Computed values

[the study of doping limits (r2SCAN, against HSE06's band edges)] MgZnSi2P4 (I-4): n-type doping limit below the CBM = -0.16 eV, Fermi-level limit for hole doping, measured upward from the top of the valence band = 0.51 eV
[the study of doping limits (r2SCAN, against HSE06's band edges)] Li₄O₂₄Ti₁₁ (P1): n-type doping limit below the CBM = 0.35 eV, Fermi-level limit for hole doping, measured upward from the top of the valence band = 2.81 eV
[the study of doping limits (r2SCAN, against HSE06's band edges)] BeGeN₂ (Pna2₁): n-type doping limit below the CBM = 1.94 eV, Fermi-level limit for hole doping, measured upward from the top of the valence band = 1.08 eV, lesser of the p-type doping limit above EV and the n-type doping limit below EC = 1.08 eV
[the study of doping limits (r2SCAN, against HSE06's band edges)] BaRh₂Si₉ (C2/c): n-type doping limit below the CBM = -0.70 eV, Fermi-level limit for hole doping, measured upward from the top of the valence band = -0.41 eV
[the study of doping limits (r2SCAN, against HSE06's band edges)] OsSi2 (Cmce): n-type doping limit below the CBM = -0.04 eV, Fermi-level limit for hole doping, measured upward from the top of the valence band = -0.51 eV, lesser of the p-type doping limit above EV and the n-type doping limit below EC = -0.51 eV
[the study of doping limits (r2SCAN, against HSE06's band edges)] Ag₂GaTe₄Tl (I4̄): n-type doping limit below the CBM = -0.13 eV, Fermi-level limit for hole doping, measured upward from the top of the valence band = -0.09 eV
[the study of doping limits (r2SCAN+rVV10, against HSE06's band edges)] ordered Mg₀.₅Cd₀.₅Te₀.₅Se₀.₅ (R3m): n-type doping limit below the CBM = -0.13 eV, Fermi-level limit for hole doping, measured upward from the top of the valence band = -0.40 eV
[the study of doping limits (r2SCAN+rVV10, against HSE06's band edges)] AgHg2GaSe4 (I-42m): n-type doping limit below the CBM = -0.34 eV, Fermi-level limit for hole doping, measured upward from the top of the valence band = 0.36 eV
[the study of doping limits (r2SCAN, against HSE06's band edges)] InNOZn (Pca2₁): n-type doping limit below the CBM = -1.09 eV, Fermi-level limit for hole doping, measured upward from the top of the valence band = 1.41 eV
[the study of doping limits (r2SCAN, against HSE06's band edges)] As₃Ca₃Ga (Pnma): n-type doping limit below the CBM = -0.12 eV, Fermi-level limit for hole doping, measured upward from the top of the valence band = -0.26 eV
[the study of doping limits (r2SCAN+rVV10, against HSE06's band edges)] K₃SbTe₃ (P2₁3): n-type doping limit below the CBM = 0.27 eV, Fermi-level limit for hole doping, measured upward from the top of the valence band = 0.14 eV, lesser of the p-type doping limit above EV and the n-type doping limit below EC = 0.14 eV
[the study of doping limits (r2SCAN+rVV10, against HSE06's band edges)] KNdTe₂ (R3̄m): n-type doping limit below the CBM = -0.62 eV, Fermi-level limit for hole doping, measured upward from the top of the valence band = -0.01 eV, lesser of the p-type doping limit above EV and the n-type doping limit below EC = -0.62 eV